silica (SiO2) (No. 33) | PBE | θD from elastic constants: 501.8 K [experiment: SiO2 (α-quartz, P3121): Debye temperature = 558 K (low-temperature limit)]
MoN2Zr (No. 123) | PBEsol | θD from elastic constants: 590.9 K
Sn2Ge3Si3 (Cm) | PET-MAD-S 1.6 (machine-learned potential) | θD from elastic constants: 322.5 K
GeHfO7Y2 (No. 8) | PBEsol | θD from elastic constants: 363.6 K
Al4P3As (Amm2) | PET-OMat-S (machine-learned potential) | θD from elastic constants: 487.6 K
O6Sb2Sn (No. 146) | PBE+D3(BJ) | θD from elastic constants: 237.1 K